At the r2SCAN level, WGaB [Cmcm] shows a shear modulus of 143 GPa and a Young's modulus of 359 GPa.
According to r2SCAN, monoclinic Na3H2(BH4) [Cc] has a shear modulus of 7.6 GPa and a Young's modulus of 19.7 GPa.
At the r2SCAN level, CeAu2Sn [Fm-3m] shows a shear modulus of 19 GPa and a Young's modulus of 53 GPa.
According to r2SCAN+rVV10, cubic In2SiF6 [Fm-3m] has a shear modulus of 3.3 GPa and a Young's modulus of 9.5 GPa.
According to PBE, MgCuAl2 [Cmcm] has a shear modulus of 46.2 GPa and a Young's modulus of 116 GPa.
At the PBE level, orthorhombic Ni5AlSi2 [Pbam] shows a shear modulus of 71.6 GPa and a Young's modulus of 191 GPa.
At the r2SCAN+rVV10 level, Na2ThF6 [P321] shows a shear modulus of 30 GPa and a Young's modulus of 79 GPa.
At the r2SCAN+rVV10 level, monoclinic NaTlAg2F6 [P21/c] shows a shear modulus of 15 GPa and a Young's modulus of 41 GPa.
According to r2SCAN, YCo4B [P6/mmm] (no spin) has a shear modulus of 79 GPa and a Young's modulus of 208 GPa.
At the r2SCAN level, orthorhombic WCoSi [Pnma] shows a shear modulus of 134.7 GPa and a Young's modulus of 348 GPa.
At the r2SCAN+U level, clinopyroxene CaMnSi2O6 shows a shear modulus of 58 GPa and a Young's modulus of 146 GPa.
According to r2SCAN+rVV10, β-vanadia has a shear modulus of 47.8 GPa.
According to r2SCAN, Li2TaN2 [P-3m1] has a shear modulus of 131 GPa and a Young's modulus of 305 GPa.
According to r2SCAN, cubic Th3P4 (trithorium tetraphosphide) [I-43d] has a shear modulus of 60 GPa and a Young's modulus of 153 GPa.
According to r2SCAN, Ni2CoSe3 [P63/mcm] has a shear modulus of 33 GPa and a Young's modulus of 88 GPa.
According to r2SCAN+rVV10, tetragonal CuGaSiSe4 [I-4] has a shear modulus of 32 GPa and a Young's modulus of 79 GPa.
At the PBE level, hexagonal TbPt2Zn [P63/mmc] shows a shear modulus of 42.5 GPa and a Young's modulus of 114 GPa.
According to r2SCAN, tetragonal NiBe2 [I4/mmm] has a shear modulus of 126 GPa and a Young's modulus of 302 GPa.
At the r2SCAN level, rhombohedral MoCrCN [R3m] shows a shear modulus of 202.9 GPa and a Young's modulus of 498 GPa.
At the r2SCAN+rVV10 level, MoO3 [P21/c] shows a shear modulus of 43 GPa and a Young's modulus of 99 GPa.
At the r2SCAN level, tetragonal NiW2O6 [P42/mnm] shows a shear modulus of 119 GPa and a Young's modulus of 306 GPa.
According to r2SCAN, tetragonal LaGaAl3 [I4mm] has a shear modulus of 33 GPa and a Young's modulus of 88 GPa.
At the r2SCAN level, orthorhombic GdMoB2 [Pnma] shows a shear modulus of 106 GPa and a Young's modulus of 264 GPa.
According to r2SCAN, hexagonal OsTa3S6 [P6322] has a shear modulus of 93.5 GPa and a Young's modulus of 226 GPa.